Computed values

InRh2Sc (Fm-3m)
functional: phonons alone in PBEsol, at 300 K
mean free path of electrons at 300 K: 38.9 nm

Ni3Mg2Si Laves phase
functional: phonons alone in PBEsol, at 300 K
mean free path of electrons at 300 K: 14.2 nm

RhIrAl2 (Fm-3m)
functional: phonons alone in PBEsol, at 300 K
mean free path of electrons at 300 K: 57.2 nm

Rh2CaSi2 (I4/mmm)
functional: phonons alone in r2SCAN, at 300 K
mean free path of electrons at 300 K: 15.7 nm

CuLi (R-3m)
functional: phonons alone in PBEsol, at 300 K
mean free path of electrons at 300 K: 12.7 nm

ThSbAs (I4/mmm)
functional: phonons alone in PBEsol, at 300 K
mean free path of electrons at 300 K: 16.3 nm

Ti2CSe (P63/mmc)
functional: phonons alone in PBEsol, at 300 K
mean free path of electrons at 300 K: 18.3 nm

ZnCuPd2 (P4/mmm)
functional: phonons alone in r2SCAN, at 300 K
mean free path of electrons at 300 K: 53.9 nm

ZnCuPd (Cmmm)
functional: phonons alone in PBEsol, at 300 K
mean free path of electrons at 300 K: 23.6 nm

CaSiH (R-3m)
functional: phonons alone in PBEsol, at 300 K
mean free path of electrons at 300 K: 8.5 nm

LaLiSb2 (I4/mmm)
functional: phonons alone in PBEsol, at 300 K
mean free path of electrons at 300 K: 9.4 nm

PbTlCdPd3 (P-6m2)
functional: phonons alone in PBEsol, at 300 K
mean free path of electrons at 300 K: 10.2 nm

B2 RuTi
functional: phonons alone in PBEsol, at 300 K
mean free path of electrons at 300 K: 34.7 nm

ThBiTe (P4/nmm)
functional: phonons alone in PBEsol, at 300 K
mean free path of electrons at 300 K: 11.5 nm

L12 Al3Lu
functional: phonons alone in PBEsol, at 300 K
mean free path of electrons at 300 K: 18.6 nm

AuRu2Ba2B2 (I4/mmm)
functional: phonons alone in PBEsol, at 300 K
mean free path of electrons at 300 K: 2.1 nm